Ni3Be2Si4 in I-4m2, #119 | DFT-r2SCAN | theoretical band gap 0.00 eV
SnF4 in R3m | DFT-HSE06 | theoretical least direct gap 4.70 eV
Li2CaS2 in P-3m1, #164 | r2SCAN+rVV10 | net magnetic moment 0.00 μB/atom
PtUO4 in C2/m, #12 | DFT-r2SCAN | volume 15.0 Å³/atom
InGa2Se3 in C2/c, #15 | r2SCAN+rVV10 | net magnetic moment 0.00 μB/atom
Nd4Ti3O12 in R-3 | DFT-PBEsol | static dielectric constant 57.2
Ba2Cu2ThS5 in C2/m, #12 | DFT-r2SCAN | net magnetic moment 0.00 μB/atom
NiSe6Br2 in P-1, #2 | r2SCAN+rVV10 | density 4.92 g/cm³ | energy above competing phases 80 meV/atom | cohesive energy 2.83 eV/atom
LiAlC in R-3m, #166 | DFT-HSE06 | theoretical least direct gap 2.58 eV
Er2NiSn6 in Cmmm, #65 | DFT-r2SCAN (remark: 4f moments left out) | net magnetic moment 0.00 μB/atom
ZnSc2S4 thiospinel | DFT-HSE06 | volume 20.7 Å³/atom
CsMgI3 in P63/mmc | G0W0 with spin-orbit coupling | theoretical band gap 5.30 eV; vs expt.: band gap = 4.8 eV (CsNiCl3 type, approximate value)
Pd2In3 in P-3m1, #164 | r2SCAN+rVV10 | net magnetic moment 0.00 μB/atom
Ti2CuAl5 in P4/mmm, #123 | DFT-r2SCAN | phonon-limited resistivity at 300 K 8.4 μΩ cm
wurtzite GaN in P63mc | DFT-r2SCAN | static dielectric constant 9.9; vs expt.: static permittivity = 9 (300 K)
Y4Se5 in I4/m, #87 | DFT-r2SCAN | volume 26.1 Å³/atom